DFT results

According to PBE0-D3(BJ)//ωB97X-D3(BJ), the gas-phase ligand exchange TiBr4 + SiCl4 → TiBr3Cl + SiBrCl3 (remark: not checked against measurements) has a 298 K reaction enthalpy of 6.8 kJ/mol. At the rev-vdW-DF2//PBE0-D3(BJ) level, the gas-phase reaction MoOF → MoF + O (remark: not checked against measurements) shows a ΔH_298K of reaction of 703.7 kJ/mol. According to PBE0-D3(BJ), the gas-phase reaction CaEt2 → CaHEt + C2H4 (remark: not checked against measurements) has a ΔH_298K for the reaction of 102.2 kJ/mol and a molar reaction entropy Δ_rS_m at 298 K and 1 bar of 142 J/(mol K). According to RPBE//PBE0-D3(BJ), the gas-phase reaction Al(C2H5)Br2 → Al(CH2)Br2 + CH3 (remark: not checked against measurements) has a ΔH_298K of reaction of 315.3 kJ/mol. According to CCSD(T)//PBE0-D3(BJ), the gas-phase reaction Ti(NMe2)(OMe)3 → TiH(OMe)3 + MeN=CH2 (remark: not checked against measurements) has a ΔH_298K for the reaction of 186.8 kJ/mol. At the ωB97M-V//ωB97X-D3(BJ) level, the gas-phase oxidative addition Ni(CO)3 + NH3 → NiH(NH2)(CO)3 (remark: this method missed its lab check on transition metals' reaction enthalpies; a species has a lower, rearranged form) shows a 298 K reaction enthalpy of 144.5 kJ/mol, a Δ_rG(100 °C, 1 bar) of 194.0 kJ/mol, a Δ_rG(200 °C, 1 bar) of 207.4 kJ/mol, a Δ_rG(300 °C, 1 bar) of 220.6 kJ/mol and a Δ_rG(400 °C, 1 bar) of 233.5 kJ/mol. At the r2SCAN-D4//PBE0-D3(BJ) level, the gas-phase reaction Ga(tBu)3 + H2O → Ga(tBu)2(OH) + isobutane (remark: not checked against measurements) shows a ΔH_298K for the reaction of -117.1 kJ/mol. At the r2SCAN-D4//ωB97X-D3(BJ) level, the gas-phase protolysis SiHCl3 + HCl → SiCl4 + H2 shows a 298 K reaction enthalpy of -80.9 kJ/mol. At the ωB97M-V//PBE0-D3(BJ) level, the gas-phase reaction Al(C2H5)2(MeCp) → Al(MeCp) + CH3CH2CH2CH3 (remark: not checked against measurements) shows a ΔH_298K of reaction of 16.9 kJ/mol. At the ωB97M-V//PBE0-D3(BJ) level, the gas-phase reaction PH2(NHMe) → PH3 + HN=CH2 (remark: not checked against measurements) shows a ΔH_298K for the reaction of 93.0 kJ/mol, a free energy change ΔG for the reaction at 298 K, 1 bar of 50 kJ/mol, a free energy change ΔG for the reaction at 500 K, 1 bar of 21 kJ/mol and a free energy change ΔG for the reaction at 700 K, 1 bar of -7 kJ/mol. At the ωB97M-V//PBE0-D3(BJ) level, the gas-phase reaction SnMe(NMe2)3 + HF → SnMeF(NMe2)2 + HNMe2 (remark: not checked against measurements) shows a ΔH_298K for the reaction of -71.2 kJ/mol, a free energy change ΔG for the reaction at 298 K, 1 bar of -84 kJ/mol, a free energy change ΔG for the reaction at 500 K, 1 bar of -93 kJ/mol and a free energy change ΔG for the reaction at 700 K, 1 bar of -101 kJ/mol. At the r2SCAN-D4//PBE0-D3(BJ) level, the gas-phase reaction Al(CH3)ClI → AlI + CH3Cl (remark: not checked against measurements) shows a ΔH_298K of reaction of 312.0 kJ/mol. At the CCSD(T)//PBE0-D3(BJ) level, the gas-phase reaction Te(NEtMe)2 + NH3 → Te(NH2)(NEtMe) + HNEtMe (remark: not checked against measurements) shows a ΔH_298K for the reaction of 13.0 kJ/mol. According to ωB97M(2)//PBE0-D3(BJ), the gas-phase reaction NbH3Cp2 → NbHCp2 + H2 (remark: not checked against measurements) has a ΔH_298K of reaction of 99.1 kJ/mol. According to PBE0-D3(BJ)//ωB97X-D3(BJ), the gas-phase reaction PtCl2(CO)2 + HCOOH → Pt(HCOO)Cl(CO)2 + HCl (remark: the same calculation in ωB97M-V missed its lab check on transition metals' reaction enthalpies) has a 298 K reaction enthalpy of 30.2 kJ/mol. According to CCSD(T)//PBE0-D3(BJ), the gas-phase reaction ZnHPh → Zn + C6H6 (remark: not checked against measurements) has a ΔH_298K for the reaction of -20.9 kJ/mol.